Computed values

Formula  Space group  System  Theory  Remark  Activation energy for migration along [001] neglecting zero-point energy [eV]  ZPE-corrected migration barrier in the [001] direction (ZPE from r2SCAN) [eV]
tantalum nitride (TaN)  P-6m2  Br hopping between interstitial positions, at rest Br takes a site of N and pushes that atom out  RPBE on rescaled r2SCAN geometries  not checked against measurements; the small cell strains the interstitial, raising its energy; the small cell strains the saddle, raising its energy; a lower path may have been missed; reaching this path from the most stable site may cost more  4.85  4.83
niobium disilicide (NbSi2)  P6222  H hopping between interstitial positions  r2SCAN+rVV10 on rescaled r2SCAN geometries  not checked against measurements  0.45  0.44
ruthenium dioxide (RuO2)  P42/mnm  F hopping between interstitial positions  PBEsol on rescaled r2SCAN geometries  not checked against measurements; run without spin, though r2SCAN would give the crystal moments; an unconverged hop may be higher; a lower path may have been missed  0.13  0.11
dititanium nitride (Ti2N)  P42/mnm  P hopping between interstitial positions, at rest P takes a site of N and pushes that atom out  PBEsol on rescaled r2SCAN geometries  not checked against measurements; the lowest interstitial has a host atom off its site, which may take a high barrier to reach; in the undisturbed crystal it would dissolve less, bind to vacancies more strongly and perhaps move faster; a lower path may have been missed; reaching this path from the most stable site may cost more  0.51  0.49